Computed values

HfZr<sub>2</sub>SiO<sub>8</sub> [Cm], in the HfZr<sub>2</sub>TiO<sub>8</sub> lattice
functional: r²SCAN
remark: doubtful
hole mass (harmonic mean over directions): 8.024 m_e

Cs<sub>2</sub>YAgF<sub>6</sub> [Fm-3m], +4.5% isotropic strain within the (110) plane
functional: r²SCAN
remark: doubtful
hole mass (harmonic mean over directions): 2.476 m_e